1. ZnSr$_{2}$S$_{3}$ (space group Pnma, no. 62): r²SCAN calculated density 3.94 g/cc, decomposition energy ΔE$_{d}$ (compound minus competing phases) 36 meV per atom, cohesive energy 4.24 eV/atom
2. sapphire (Al$_{2}$O$_{3}$): r²SCAN+rVV10 calculated density 4.00 g/cc, decomposition energy ΔE$_{d}$ (compound minus competing phases) -320 meV per atom, cohesive energy 6.58 eV/atom; vs observed: density = 4 g/cm³ (corundum, ruby), cohesive energy = 6.342 eV per atom (hexagonal, 0 K)
3. Ho$_{3}$N$_{2}$ (space group R$\bar{3}$m, no. 166), spin-unpolarized: r²SCAN calculated density 9.70 g/cc, density of states at the Fermi level 0.507 per eV per atom
4. Tl$_{2}$Au$_{4}$Sb (space group P$\bar{1}$, no. 2): r²SCAN calculated density 12.74 g/cc, decomposition energy ΔE$_{d}$ (compound minus competing phases) -1 meV per atom, cohesive energy 2.99 eV/atom, density of states at the Fermi level 0.27 per eV per atom
5. Sr2ZnSi2O7 (space group P-421m): r²SCAN calculated density 4.10 g/cc, decomposition energy ΔE$_{d}$ (compound minus competing phases) -22 meV per atom, cohesive energy 5.88 eV/atom
6. Al$_{2}$AuTh (space group Cmcm, no. 63): r²SCAN calculated density 9.64 g/cc, decomposition energy ΔE$_{d}$ (compound minus competing phases) 143 meV per atom, cohesive energy 4.69 eV/atom, density of states at the Fermi level 0.65 per eV per atom
7. Zn2Si2AsP3 (space group C2): r²SCAN calculated density 3.77 g/cc, decomposition energy ΔE$_{d}$ (compound minus competing phases) 4 meV per atom, cohesive energy 3.53 eV/atom
8. Cd$_{9}$Ru$_{4}$La$_{11}$ (space group Cmmm, no. 65): r²SCAN calculated density 7.49 g/cc, decomposition energy ΔE$_{d}$ (compound minus competing phases) 17 meV per atom, cohesive energy 3.61 eV/atom, density of states at the Fermi level 0.75 per eV per atom
9. HfRh$_{2}$Si (space group Cmcm, no. 63): r²SCAN calculated density 11.34 g/cc, decomposition energy ΔE$_{d}$ (compound minus competing phases) 21 meV per atom, cohesive energy 6.52 eV/atom, density of states at the Fermi level 0.52 per eV per atom
10. Ir2Si3 (space group P63/mmc): r²SCAN calculated density 10.24 g/cc, decomposition energy ΔE$_{d}$ (compound minus competing phases) 111 meV per atom, cohesive energy 6.22 eV/atom, density of states at the Fermi level 0.29 per eV per atom
11. 9R Li: r²SCAN calculated density 0.55 g/cc, decomposition energy ΔE$_{d}$ (compound minus competing phases) 0 meV per atom, cohesive energy 1.58 eV/atom, density of states at the Fermi level 0.46 per eV per atom; vs observed: Li (Im-3m): density = 0.534 g/cm³ (specific gravity); Li (phase not stated): cohesive energy = 38.4 kcal/mol (atomization energy of the metal)
12. Sr3Pd2 (space group R-3): r²SCAN+rVV10 calculated density 5.20 g/cc, decomposition energy ΔE$_{d}$ (compound minus competing phases) -17 meV per atom, cohesive energy 3.46 eV/atom, density of states at the Fermi level 0.38 per eV per atom
13. Tl2MoF6 (space group P-3m1): r²SCAN+U calculated density 6.84 g/cc, decomposition energy ΔE$_{d}$ (compound minus competing phases) 5 meV per atom
14. Ga$_{6}$Zr$_{5}$Sc$_{5}$ (space group Amm2, no. 38): r²SCAN calculated density 5.58 g/cc, decomposition energy ΔE$_{d}$ (compound minus competing phases) 16 meV per atom, cohesive energy 4.68 eV/atom, density of states at the Fermi level 0.73 per eV per atom
15. Ni$_{2}$SrGe$_{2}$ (space group I4/mmm, no. 139), spin-unpolarized: r²SCAN calculated density 6.53 g/cc, cohesive energy 4.28 eV/atom, density of states at the Fermi level 0.591 per eV per atom
16. MgAg$_{2}$GeO$_{4}$ (space group I$\bar{4}$, no. 82): r²SCAN calculated density 5.70 g/cc, decomposition energy ΔE$_{d}$ (compound minus competing phases) 42 meV per atom, cohesive energy 4.32 eV/atom